{"compound": "surface obtained by adding 5.1 HBr units per nm² to clean Si(100) with p(2×2) dimer buckling", "system": "recoil ejection of H from the surface, kick along the outward normal to the H atom, which has 1 H-Si bond to the surface and lies 1.07 Å below the highest atom, 1.18 nm² cell at 0 K", "method": "r2SCAN molecular dynamics", "remark": "this method missed its lab check on differences between elements' cohesive energies", "threshold recoil energy [eV]": 3.83, "threshold recoil energy / frozen-atom removal energy": 1.07}
{"compound": "p(2×2) buckled-dimer model of the bare Si0.5Ge0.5(100) surface", "system": "recoil ejection of Ge from the surface, kick along the outward normal to the Ge atom, which has 3 Ge-Ge and 1 Ge-Si bonds to the surface and lies 1.50 Å below the highest atom, 1.22 nm² cell at 0 K", "method": "r2SCAN molecular dynamics", "remark": "not checked against measurements; it probably has to squeeze past another atom", "threshold recoil energy [eV]": 9.31, "threshold recoil energy / frozen-atom removal energy": 1.38}
{"compound": "a-InGaZnO4, initially bare, with O swapped for 2 F at 0.9 nm⁻²", "system": "recoil ejection of GaF from the surface, kick along the outward normal to the group GaF as a whole with ligands that it shared with its neighbours, which has 3 Ga-O, 1 Ga-F and 1 F-In bonds to the surface and whose Ga lies 1.48 Å below the highest atom, 1.16 nm² cell at 0 K", "method": "r2SCAN molecular dynamics", "remark": "not checked against measurements; it passes close to another atom; a learned potential made the glass; the threshold for a recoil of one of its atoms alone could be quite different", "recoil threshold Eth, Ga removed as GaFO [eV]": 16.7}
{"compound": "non-crystalline Al2O3 with OH, rearranged, then with added HF at an areal density of 5.4 nm⁻²", "system": "recoil ejection of AlF2 from the surface, kick along the outward normal to the group AlF2 as a whole, which has 2 Al-O and 1 Al-F bonds to the surface and whose Al lies 1.29 Å below the highest atom, 1.11 nm² cell at 0 K", "method": "r2SCAN molecular dynamics", "remark": "not checked against measurements; may be off, as the trajectory didn't conserve energy well; a weaker kick sends it skimming sideways, and might free it in the end; a learned potential made the glass; the threshold for a recoil of one of its atoms alone could be quite different", "recoil threshold Eth, Al removed as AlF3(OH2) [eV]": 9.85}
{"compound": "monolayer of MoS2, then modified (S replaced by 2 O: 2.9 per nm²)", "system": "recoil ejection of SO from the surface, kick along the outward normal to the group SO as a whole, which has 2 S-O bonds to the surface and whose S lies 0.87 Å below the highest atom, 1.40 nm² cell at 0 K", "method": "r2SCAN molecular dynamics", "remark": "not checked against measurements; may be off, as the trajectory didn't conserve energy well; the threshold for a recoil of one of its atoms alone could be quite different", "recoil threshold Eth, S removed as SO2 [eV]": 2.41}
{"compound": "chlorine-modified reconstructed m-HfO2(001), with O replaced by 2 Cl (5.7 per 100 Å²)", "system": "recoil ejection of HfCl from the surface, kick along the outward normal to the group HfCl as a whole, which has 2 Hf-O and 3 Hf-Cl bonds to the surface and whose Hf lies 2.26 Å below the highest atom, 1.06 nm² cell at 0 K", "method": "r2SCAN molecular dynamics", "remark": "not checked against measurements; may be off, as the trajectory didn't conserve energy well; the threshold for a recoil of one of its atoms alone could be quite different", "recoil threshold Eth, Hf removed as HfCl2O [eV]": 10.2}